Computed values

## [Au(C2H4NO2)(H2O)](aq), linear, singlet, ligand bound by 1 amine N; ligand, in any protonation state: glycinate
ωB97M-V/SMD//B3LYP-D4 with no outer waters results
Au IAO atomic charge: 0.52 e
intrinsic atomic orbital charge on the glycinate ligand: -0.70 e
net IAO charge on the coordinated water molecule: 0.18 e
IAO partial charge of the most positively charged hydrogen atom: 0.453 e

## dication [Au(C2H4O2)(OH)(H2O)2]²⁺ in water, square planar, singlet, ligand bound by 1 carboxyl O, protonated at carboxyl O; ligand, in any protonation state: acetate
ωB97M-V/SMD//B3LYP-D4 with no outer waters results
Au IAO atomic charge: 1.55 e
intrinsic atomic orbital charge on the acetate ligand: 0.25 e
⟨q_IAO⟩ of the H₂O ligands: 0.27 e
IAO fragment charge of the hydroxido ligand: -0.34 e
IAO partial charge of the most positively charged hydrogen atom: 0.475 e

## aqueous [Au(C2H7NO)(H2O)]⁺, linear, singlet, ligand bound by 1 amine N, protonated at alcohol O; ligand, in any protonation state: ethanolamine
ωB97M-V/SMD//B3LYP-D4 with no outer waters results
Au IAO atomic charge: 0.52 e
intrinsic atomic orbital charge on the ethanolamine ligand: 0.31 e
net IAO charge on the coordinated water molecule: 0.18 e
IAO partial charge of the most positively charged hydrogen atom: 0.453 e

## [Au(OH)2(H2O)2]⁺(aq), square planar, singlet
ωB97M-V/SMD//B3LYP-D4 with no outer waters results
Au IAO atomic charge: 1.49 e
mean IAO partial charge on the OH ligands: -0.46 e
⟨q_IAO⟩ of the H₂O ligands: 0.22 e
IAO partial charge of the most positively charged hydrogen atom: 0.462 e

## aqueous [Au(SO3)2]³⁻, linear, singlet, ligand bound by 2 S; ligand, in any protonation state: sulfite
ωB97M-V/SMD//B3LYP-D4 with no outer waters results
Au IAO atomic charge: 0.12 e
IAO fragment charge averaged over the SO3 ligands: -1.56 e

## aqueous-phase [Au(C3H4N2)(H2O)3]3+, square planar, singlet, ligand bound by 1 ring N, protonated at ring N; ligand, in any protonation state: imidazole
ωB97M-V/SMD//B3LYP-D4 with no outer waters results
Au IAO atomic charge: 1.56 e
intrinsic atomic orbital charge on the imidazole ligand: 0.51 e
⟨q_IAO⟩ of the H₂O ligands: 0.31 e
IAO partial charge of the most positively charged hydrogen atom: 0.482 e

## aqueous [Au(C6H5N3)(OH)(H2O)2]²⁺, square planar, singlet, ligand bound by 1 ring N, protonated at ring N; ligand, in any protonation state: benzotriazole
ωB97M-V/SMD//B3LYP-D4 with no outer waters results
Au IAO atomic charge: 1.50 e
intrinsic atomic orbital charge on the benzotriazole ligand: 0.42 e
⟨q_IAO⟩ of the H₂O ligands: 0.25 e
IAO fragment charge of the hydroxido ligand: -0.41 e
IAO partial charge of the most positively charged hydrogen atom: 0.469 e